Simulation summary

tetragonal Fe8Pd9Pt9 in P4/m was studied in r2SCAN with spin-orbit coupling in second variation, where its μ_orb of the most magnetic atom (r2SCAN) equals 0.059 μ_B.

bixbyite In2O3 in Ia-3 was studied in r2SCANh, where its theoretical E_g^dir equals 2.49 eV, its theoretical E_gap with SO coupling equals 2.49 eV, its crystal density equals 7.11 g/cm^3 and its energy above the convex hull of competing phases equals -537 meV/atom. In experiments on it, the band gap is 2.6 eV, the band gap is 2.8 eV (indirect) and the density is 7.18 g/cm³ (bcc).

Within r2SCAN, tetragonal Cs2GeSi in P-42c is found to have a theoretical energy band gap of 1.75 eV.

Within r2SCAN, monoclinic CoZn2Si in P21 is found to have a formation energy from the elements of -0.19 eV per atom.

triclinic Rb3K4Mg8Ga8(NO)F48·H2O in P1 was studied in HSE06, where its theoretical energy band gap equals 3.27 eV.

ZnAl2Se4 in P-3m1 was studied in r2SCAN, where its modulus of rigidity equals 26 GPa and its elastic modulus (E) equals 65 GPa.

NiTiMoO6 in P21/c was studied in r2SCAN+U, where its crystal density equals 5.18 g/cm^3 and its energy above the convex hull of competing phases equals 26 meV/atom.

Within r2SCAN, the (20-21) surface of HfW4C5 in P63/mmc is found to have a surface energy per unit area of 3.38 J m-2.

Within r2SCAN+rVV10, NaLiMg3S4 in P3m1 is found to have a formation energy from the elements of -1.57 eV per atom.

tetragonal Tl2BaGeTe4 in I-42m was studied in r2SCAN, where its crystal density equals 6.58 g/cm^3, its energy above the convex hull of competing phases equals 23 meV/atom and its cohesive energy per atom equals 3.10 eV per atom.

monoclinic W2Al4Si in C2/m was studied in r2SCAN, where its mean atomic volume equals 14.6 Å³ per atom.

orthorhombic Pt3GeSe5 in Pnma was studied in r2SCAN+rVV10, where its magnetic moment per atom equals 0.00 μB/atom.